Simulation summary

Calculations on the reaction 5 MoH2Cp2(g) + 6 SiH3Cl(g) → Mo5Si3(s) + 10 CpH(g) + 3 SiCl2(g) + 9 H2(g) with rev-vdW-DF2 (remark: this method missed its lab check, putting depositions too far uphill) yield an electronic reaction energy ΔE_r of 1.33 eV, a ΔG at 200 °C with each gas at 1 bar of -6.30 eV, a ΔG at 300 °C with each gas at 1 bar of -7.88 eV and a ΔG at 400 °C with each gas at 1 bar of -9.43 eV.
With optB88-vdW//rev-vdW-DF2, we obtain for the reaction 3 Cu(s) + Al(CH3)3(g) → Cu3Al(s) + 3/4 C(s) + 9/4 CH4(g) (remark: this method missed its lab check, putting depositions too far uphill) an electronic reaction energy ΔE_r of -1.83 eV, a ΔG at 200 °C with each gas at 1 bar of -2.18 eV, a ΔG at 300 °C with each gas at 1 bar of -2.25 eV and a ΔG at 400 °C with each gas at 1 bar of -2.32 eV.
With rev-vdW-DF2, we obtain for the reaction 10 Ti(CH3)Cl3(g) + Si2Cl6(g) + 5 H2(g) → TiSi2(s) + 9 TiCl4(g) + 10 CH4(g) (remark: this method missed its lab check, putting depositions too far uphill) an electronic reaction energy ΔE_r of -11.22 eV, a ΔG at 200 °C with each gas at 1 bar of -10.93 eV, a ΔG at 300 °C with each gas at 1 bar of -11.06 eV and a ΔG at 400 °C with each gas at 1 bar of -11.14 eV.
Calculations on the reaction Ni(iPr-amd)2(g) + Al(CH3)3(g) → NiAl(s) + 2 CH3CH(CH3)NC(CH3)NC(CH3)CH3(g) + 3/2 C2H4(g) + 5/2 H2(g) (iPr-amd: N,N'-diisopropylacetamidinate) with rev-vdW-DF2 (remark: this method missed its lab check, putting depositions too far uphill) yield an electronic reaction energy ΔE_r of 1.00 eV, a ΔG at 200 °C with each gas at 1 bar of -2.18 eV, a ΔG at 300 °C with each gas at 1 bar of -2.72 eV and a ΔG at 400 °C with each gas at 1 bar of -3.27 eV.
With rev-vdW-DF2, we obtain for the reaction Co(acac)2(g) + Si2H6(g) → CoSi2(s) + 6/5 CH2CCCCH2(g) + 4 CO(g) + 38/5 H2(g) (acac: acetylacetonate) (remark: this method missed its lab check, putting depositions too far uphill) an electronic reaction energy ΔE_r of 8.70 eV, a ΔG at 200 °C with each gas at 1 bar of 0.15 eV, a ΔG at 300 °C with each gas at 1 bar of -1.32 eV and a ΔG at 400 °C with each gas at 1 bar of -2.80 eV.
Calculations on the reaction 1/3 [CuI]3(g) + 1/2 H2(g) → Cu(s) + HI(g) with r2SCAN+rVV10//rev-vdW-DF2 (remark: this method missed its lab check, putting depositions too far uphill) yield an electronic reaction energy ΔE_r of 0.02 eV, a ΔG at 200 °C with each gas at 1 bar of -0.07 eV, a ΔG at 300 °C with each gas at 1 bar of -0.08 eV and a ΔG at 400 °C with each gas at 1 bar of -0.09 eV.
Calculations on the reaction Ir(EtCp)(cod)(g) + 26/5 N2H4(g) → Ir(s) + 52/5 HCN(g) + 13/2 H2(g) + 23/5 CH4(g) (cod: 1,5-cyclooctadiene) with r2SCAN+rVV10//rev-vdW-DF2 (remark: this method missed its lab check, putting depositions too far uphill) yield an electronic reaction energy ΔE_r of 9.36 eV, a ΔG at 200 °C with each gas at 1 bar of -4.19 eV, a ΔG at 300 °C with each gas at 1 bar of -6.47 eV and a ΔG at 400 °C with each gas at 1 bar of -8.77 eV.
With optB88-vdW//rev-vdW-DF2, we obtain for the reaction 1/2 [RhCl(CO)2]2(g) + 1/2 H2O(g) → Rh(s) + 1/2 CO2(g) + 3/2 CO(g) + HCl(g) (remark: this method missed its lab check, putting depositions too far uphill) an electronic reaction energy ΔE_r of 1.31 eV, a ΔG at 200 °C with each gas at 1 bar of -0.12 eV, a ΔG at 300 °C with each gas at 1 bar of -0.38 eV and a ΔG at 400 °C with each gas at 1 bar of -0.64 eV.
With rev-vdW-DF2, we obtain for the reaction Ni(acac)2(g) + 6 HCOOH(g) → Ni(s) + 16 CO(g) + 13 H2(g) (acac: acetylacetonate) (remark: this method missed its lab check, putting depositions too far uphill) an electronic reaction energy ΔE_r of 21.07 eV, a ΔG at 200 °C with each gas at 1 bar of 2.87 eV, a ΔG at 300 °C with each gas at 1 bar of -0.19 eV and a ΔG at 400 °C with each gas at 1 bar of -3.26 eV.
Calculations on the overall deposition reaction WCl5(g) + 5 Zn(C2H5)2(g) → W(s) + 5 Zn(C2H5)Cl(g) + 5 C2H4(g) + 5/2 H2(g) with RPBE//rev-vdW-DF2 (remark: this method missed its lab check, putting depositions too far uphill) yield an electronic reaction energy ΔE_r of -0.47 eV, a ΔG at 200 °C with each gas at 1 bar of -5.38 eV, a ΔG at 300 °C with each gas at 1 bar of -6.25 eV and a ΔG at 400 °C with each gas at 1 bar of -7.11 eV.
Calculations on the reaction Ru(acac)2(CO)2(g) + AlCl3(g) + 7/2 H2(g) → RuAl(s) + CH3CCC(CH3)O(g) + CH3CHO(g) + CH3CCH(g) + 2 CO(g) + 3 HCl(g) + 2 H2O(g) (acac: acetylacetonate) with r2SCAN+rVV10//rev-vdW-DF2 (remark: this method missed its lab check, putting depositions too far uphill) yield an electronic reaction energy ΔE_r of 8.15 eV, a ΔG at 200 °C with each gas at 1 bar of 4.16 eV, a ΔG at 300 °C with each gas at 1 bar of 3.34 eV and a ΔG at 400 °C with each gas at 1 bar of 2.53 eV.
Calculations on the reaction Pt(CH3)2(cod)(g) + 45/2 O3(g) → Pt(s) + 10 CO2(g) + 13/2 H2(g) + 45/2 O2(g) + 5/2 H2O(g) (cod: 1,5-cyclooctadiene) with rev-vdW-DF2 (remark: this method missed its lab check, putting depositions too far uphill) yield an electronic reaction energy ΔE_r of -74.19 eV, a ΔG at 200 °C with each gas at 1 bar of -86.84 eV, a ΔG at 300 °C with each gas at 1 bar of -89.31 eV and a ΔG at 400 °C with each gas at 1 bar of -91.76 eV.